According to evGW@r2SCAN, a substitutional Mn impurity at the Fe site in potassium iron oxide KFeO$_2$ (space group I$\bar{4}$2d) (1-in-8 replacement) has a calculated widest gap near the Fermi level of 4.443 eV and a calculated gap between filled and empty levels of 4.443 eV.
At the r2SCAN level, LiN3 (space group R-3m) shows a lattice constant a of 3.235 Å and a lattice constant c of 14.30 Å.
At the r2SCAN level, the scandium indium chromium oxide ScInCr$_2$O$_8$ (space group P$\bar{3}$m1) shows a calculated band gap of 1.27 eV.
According to r2SCAN+SOC, the (11$\bar{2}$0) surface plane of lanthanum gold germanide LaAuGe (space group P$\bar{6}$m2) (4.4 Å thick film) has a work function of 3.68 eV.
At the r2SCAN0 level, the potassium nickel bromide K$_2$NiBr$_5$ (space group I4mm) (remark: doubtful) shows a calculated widest gap near the Fermi level of 1.900 eV.
At the optB88-vdW level, a sheet of TaMoS2Se2 (space group Pmc21) (4 layers) (remark: doubtful) shows a work function of 5.93 eV.
At the PBEsol level, the (10$\bar{1}$0) surface plane of barium tantalum selenide BaTaSe$_3$ (space group P6$_3$/mmc) (18.4 Å thick film) shows a work function of 3.34 eV.
At the HSE12s level, the (11$\bar{2}$0) surface plane of barium arsenide Ba$_3$As (space group R$\bar{3}$m) (9.2 Å thick film) shows a density of states within about 0.2 eV of the Fermi level of 0.905 states/eV per atom.
According to r2SCAN, the rubidium sodium bismuth arsenide Rb$_4$Na$_2$BiAs (space group C2/m) has a mean electron effective mass of 0.11 electron masses.
According to HSE06, intermetallic Ru$_8$PtRh$_3$ (space group C2) (pair in the far arrangement) has a density of states within about 0.4 eV of the Fermi level of 0.801 states/eV per atom.
At the r2SCAN level, a (110)-oriented intermetallic ScCoPtGa surface (space group F$\bar{4}$3m) (4.3 Å thick film) (remark: doubtful) shows a work function of 3.68 eV.
At the r2SCAN+D3(BJ) level, an atomically thin sheet of PtTaS$_2$Se$_2$ (space group Cm) (N = 2 layers) (remark: doubtful) shows a work function of 4.81 eV.
At the BEEF-vdW level, the (100) surface of FePd6Zn5 (space group C2/m) (19.6 Å film) shows a density of states within about 0.2 eV of the Fermi level of 0.446 states/eV per atom, a spin polarisation near the Fermi level of -35.57 % and a largest spin moment on one atom of 3.069 μB.
At the r2SCANh level, a substitutional Ni impurity at the Li site (next to 3 Bi) in Li$_2$Ba$_2$SbBi (space group P$\bar{6}$m2) (1-in-8 replacement) (remark: doubtful: the run may have ended in a false, metastable or unconverged electronic or spin state) shows a calculated widest gap near the Fermi level of 0.264 eV, a calculated gap between filled and empty levels of 0.000 eV, a net spin moment of the cell of 1 μB and a largest spin moment on one atom of 0.778 μB.
At the LDA level, a neutral Ca antisite on the La site in calcium lanthanum telluride CaLa$_6$Te$_8$ (space group I4/mmm) (30-site supercell) (remark: doubtful) shows a density of states within about 0.4 eV of the Fermi level of 0.480 states/eV per atom.
According to HSE06, a neutral In vacancy (site 4 of 4) in In4Al3P7 (space group R3m) (42-atom cell) (remark: doubtful: the moment doesn't fit the electron count, so bands are partly filled on this k-mesh) has a calculated widest gap near the Fermi level of 0.754 eV, a calculated gap between filled and empty levels of 0.000 eV, a net spin moment of the cell of 0.500 μB and a largest spin moment on one atom of 0.347 μB.
According to r2SCAN, a neutral B interstitial in NbPt3Ni8 (space group P3m1) (36-atom cell) has a density of states within about 0.4 eV of the Fermi level of 0.969 states/eV per atom, a spin polarisation near the Fermi level of -43.39 %, a net spin moment of the cell of 13.09 μB and a largest spin moment on one atom of 0.784 μB.
At the PBEsol+SOC level, a substitutional Ni impurity at the Li site in LiH$_3$NI (space group P2$_1$) (1-in-12 replacement) shows a net spin moment of the cell of 0.995 μB, a largest spin moment on one atom of 0.855 μB and a largest orbital moment on one atom, in size of 0.077 μB.
According to r2SCAN, a substitutional Ni impurity at the Ge site in rutile GeO$_2$ (space group P4$_2$/mnm) (1-in-16 replacement) has a substitution energy of 3.23 eV.
According to r2SCAN+rVV10, a (010)-oriented intermetallic Y$_4$RhNi surface (space group C2/c) (13.1 Å thick film) has a surface energy of 1.04 J/m².
At the HSE06 level, a substitutional Hf impurity at the Ta site (site 2 of 2) in zirconium titanium tantalum silicide ZrTiTa$_2$Si$_8$ (space group Pmm2) (1-in-8 replacement) shows a density of states within about 0.4 eV of the Fermi level of 0.317 states/eV per atom.
According to r2SCAN+rVV10+SOC, the (010) surface plane of barium yttrium sulfide Ba$_2$YS$_3$ (space group C2/m) (18.9 Å thick film) has a density of states within about 0.2 eV of the Fermi level of 0.324 states/eV per atom.
At the N12 level, the neptunium iron silicide NpFe$_2$Si$_2$ (space group I4/mmm) shows a density of states within about 0.2 eV of the Fermi level of 1.646 states/eV per atom, a spin polarisation near the Fermi level of 61.18 % and a largest spin moment on one atom of 3.199 μB.
According to HSE06, a substitutional Zr impurity at the Y site (14-fold site) in intermetallic Y$_6$RuIn$_2$ (space group P31m) (1-in-18 replacement) has a density of states within about 0.4 eV of the Fermi level of 0.900 states/eV per atom.
At the TM level, a neutral Ni vacancy in Ni3Al (space group P63/mmc) (24-atom cell) shows a density of states within about 0.4 eV of the Fermi level of 0.890 states/eV per atom, a spin polarisation near the Fermi level of -25.27 % and a largest spin moment on one atom of 0.251 μB.
According to HISS, a (100)-oriented intermetallic CaZn$_3$Ga surface (space group I4mm) (8.3 Å thick film) has a work function of 3.37 eV.
According to PET-OMAD-S+D3(BJ) (machine-learned potential), Sb$_4$ScBi$_3$Se$_6$Te$_6$ (space group Pm) has a formation energy of -0.39 eV per atom.
At the r2SCAN level, the yttrium palladium zinc silicide Y$_3$PdZn$_3$Si$_2$ (space group P31m) shows a density of states within about 0.4 eV of the Fermi level of 0.391 states/eV per atom.
According to PBEsol, the tantalum iridium germanide TaIrGe (space group P$\bar{4}$3m) has a formation energy of -0.31 eV per atom.
According to r2SCAN+rVV10+SOC, a substitutional Ge impurity at the Sb site (site 2 of 2) in In$_4$Sb$_3$Se (space group I$\bar{4}$2m) (1-in-12 replacement) (remark: doubtful: it includes the strain energy of another functional's geometry) has a substitution energy of -0.33 eV.
According to r2SCAN, Cr$_2$MnTeO$_8$ (space group Cmmm) (remark: not the ground state) has a lattice constant a of 6.299 Å, a lattice constant b of 6.452 Å and a lattice constant c of 5.993 Å.
According to optB88-vdW, the hafnium zirconium palladium arsenide Hf$_2$ZrPd$_4$As$_4$ (space group I$\bar{4}$2m) (remark: doubtful: it includes the strain energy of another functional's geometry) has a formation energy of -0.62 eV per atom.